Simulation summary

Within DFT-r2SCAN, oxygen-vacancy–sulfur complex near the amorphous SiO2/amorphous InGaZnO4 interface (model no. 2) (1.3 Å deep in a-InGaZnO4, measured from interface 2) (remark: one site in one model; a lower structure may be missing; includes a wider rearrangement of the stack; an unsure charge correction; its depth differs with its charge; not checked against measurements) is found to have a binding energy (positive if bound) relative to a free S atom (Fermi level at the VBM of amorphous InGaZnO4) of 4.62 eV and a binding energy (positive if bound) relative to a free S atom (Fermi level at mid-gap of amorphous InGaZnO4) of 3.11 eV.
Within HISS, oxygen-vacancy–sulfur complex near the interface of an amorphous Al2O3 film on amorphous InGaZnO4 (0.6 Å deep in a-Al2O3, measured from interface 1) (remark: one site in one model; a lower structure may be missing; includes a wider rearrangement of the stack; not checked against measurements) is found to have a binding energy (positive if bound) relative to a free S atom (charge +2 before and after) of 0.73 eV.
oxygen-vacancy–sulfur complex near the interface of an amorphous HfO2 film on amorphous In2O3 (0.6 Å deep in a-In2O3, measured from interface 1) was studied in DFT-HSE06 (remark: one site in one model; not checked against measurements), where its binding energy (positive if bound) relative to a free S atom (charge 0 before and after) equals 3.22 eV.